Calculated properties

Within LDA, Cd2 Pb1 Se4 Zn1(010) surface (Cm) (10.6 Å film) is found to have an ionization potential of 5.22 eV.

Within r2SCAN, Mg1 O3 Zr1(11-20) surface (R-3) (10.7 Å film) is found to have an ionization potential of 6.57 eV.

Within rVV10, a nanosheet of S3 Se1 Sn1 Zr1 (Pmn2₁) (3 layers) (remark: doubtful) is found to have an ionization potential of 6.36 eV.

Within HSE06, Nb2 Se4 V1(010) surface (C2/m) (3.4 Å film) (remark: not the ground state) is found to have an ionization potential of 5.09 eV.

The (010) surface of Cs2BeO2 (C2/m) (8.8 Å film) was studied in HSEsol, where its ionization potential equals 3.79 eV.

A sheet of BiSbTe3 (R3m) (1 layer) was studied in rev-vdW-DF2, where its ionization potential equals 5.34 eV.

Within HSE06, O8 Ti1 Zr3(010) surface (Cmmm) (10.2 Å film) is found to have an ionization potential of 7.78 eV.

Within HSE12, a sheet of GeBi2Se4 (R-3m) (1 layer) is found to have an ionization potential of 6.20 eV.